Crystal	Space group	Method	Result
YB	Cmcm	r2SCAN+rVV10	electrons per atom (filled shells, Y 4d) 2.0; band centre from the Fermi level (filled shells, Y 4d) -1.85 eV; electrons per atom (filled shells, B 2p) 2.5; band centre from the Fermi level (filled shells, B 2p) -3.39 eV
YSrRbCl6	P-31c	r2SCAN+rVV10	electrons per atom (filled shells, Rb 4p) 6.0; band centre from the valence band top (filled shells, Rb 4p) -7.95 eV; electrons per atom (filled shells, Y 4d) 1.6; electrons per atom (filled shells, Cl 3p) 5.6; band centre from the valence band top (filled shells, Cl 3p) -0.84 eV
AlLaBa2Se5	Cmc2_1	r2SCAN+rVV10	electrons per atom (filled shells, Ba 5p) 6.0; band centre from the valence band top (filled shells, Ba 5p) -12.05 eV; electrons per atom (filled shells, La 5d) 1.8; electrons per atom (filled shells, La 4f) 0.2; band centre from the valence band top (filled shells, La 4f) -0.84 eV; electrons per atom (filled shells, Al 3p) 1.7
Ni2ThLa	P2_1/m	r²SCAN	electrons per atom (filled shells, La 5d) 2.3; band centre from the Fermi level (filled shells, La 5d) -1.92 eV; electrons per atom (filled shells, La 4f) 0.2; band centre from the Fermi level (filled shells, La 4f) -1.51 eV; electrons per atom (filled shells, Th 6d) 3.1; band centre from the Fermi level (filled shells, Th 6d) -2.39 eV
Rh4RuV4	I4/mmm	r²SCAN	electrons per atom (filled shells, V 3d) 3.8; band centre from the Fermi level (filled shells, V 3d) -2.13 eV; electrons per atom (filled shells, Ru 4d) 7.3; band centre from the Fermi level (filled shells, Ru 4d) -3.09 eV; electrons per atom (filled shells, Rh 4d) 8.2; band centre from the Fermi level (filled shells, Rh 4d) -3.36 eV
SnCo4Sc5	P4/mmm	r²SCAN	electrons per atom (filled shells, Sn 5p) 3.1; band centre from the Fermi level (filled shells, Sn 5p) -3.26 eV
GdCuGa3	I4mm	r²SCAN	electrons per atom (filled shells, Gd 5d) 2.2; band centre from the Fermi level (filled shells, Gd 5d) -2.53 eV; electrons per atom (filled shells, Gd 4f) 7.1; band centre from the Fermi level (filled shells, Gd 4f) -5.60 eV; electrons per atom (filled shells, Cu 3d) 9.7; band centre from the Fermi level (filled shells, Cu 3d) -3.73 eV
Cd3Te2O6Br2	C2/m	r2SCAN+rVV10	electrons per atom (filled shells, Cd 4d) 9.9; band centre from the valence band top (filled shells, Cd 4d) -6.63 eV; electrons per atom (filled shells, Te 5s) 1.3; band centre from the valence band top (filled shells, Te 5s) -8.26 eV; electrons per atom (filled shells, Te 5p) 2.0; band centre from the valence band top (filled shells, Te 5p) -4.11 eV